First-principles data

DFT-PBE gives LaRu4B4 (space group P42/n) a magnetic moment of 0.00 Bohr magnetons per atom.

r²SCAN+rVV10 gives 1T-HfS₂ a theoretical difference between the minimum direct gap and the fundamental band gap of the freestanding monolayer of 0.78 eV, a single-layer E_vac − E_VBM (E_vac − EF for a metal) of 6.70 eV, a vacuum level difference across the freestanding monolayer of 0.00 eV, a theoretical Eg(monolayer) − Eg(bulk) of 0.29 eV and a net magnetic moment per unit area of a freestanding monolayer of 0 μB per nm².

r²SCAN+rVV10 predicts that cubic GaInAu (space group F-43m, No. 216) has a heat of formation of -0.22 eV/atom.

r²SCAN+rVV10 predicts that cubic Sr₂PCl (space group Fd-3m, No. 227) has a D_calc of 3.39 g/cm^3, a formation energy with respect to competing phases of -30 meV per atom and a cohesive energy of 4.16 eV/atom.